Simulation summary

α-cristobalite SiO2(101) with 4.9 single silanols per nm², C atom (in C9H17N2O3Zr; bonded to H, 2 C and Zr; C-C 1.42 to 1.49 Å, C-Zr 2.43 Å; one of 2 alike) of the adsorbed product of the step O-Zr(C5H5)(NMe2)2* + O3 → O-Zr(NMe2)2(C5H5O3)* (earlier: ZrCp(NMe2)3 binds at O-H and loses NMe2 as HNMe2), coverage 0.61 per nm²
functional: r2SCAN ΔSCF on r2SCAN+rVV10 geometries
remark: not checked against measurements; the product may have lower forms
core-level C 1s binding-energy shift (relative to C bonded to H, 2 C and Zr in gaseous ZrCp(NMe2)3): 0.02 eV
initial-state part of the C 1s shift (relative to C bonded to H, 2 C and Zr in gaseous ZrCp(NMe2)3): 0.74 eV
final-state (screening) part of the C 1s shift (relative to C bonded to H, 2 C and Zr in gaseous ZrCp(NMe2)3): -0.72 eV

hydroxylated α-Al2O3(0001) surface with 15.3 bridging OH groups per nm², C atom (in C12H29N3Ta; bonded to 2 H, N and C; one of 4 alike) of the adsorbed product of the step O-H* + Ta(NtBu)(NEt2)3 → O-Ta(NtBu)(NEt2)2* + HNEt2, at a coverage of 0.73/nm²
functional: HSE06 ΔSCF on r2SCAN+rVV10 geometries
remark: not checked against measurements; the product may have lower forms
core-level C 1s binding-energy shift (relative to C bonded to 2 H, N and C in gaseous Ta(NtBu)(NEt2)3, a mean over 6 such atoms): -1.59 eV